Calculations on tungsten aluminum indium oxide (W2AlInO8) (Pmmm, #47) with r²SCAN (remark: doubtful: the cell and its end members may not have kept one structure) yield an energy of mixing from WAlO4 and WInO4 in the Pmmm structure of 30.88 meV/atom.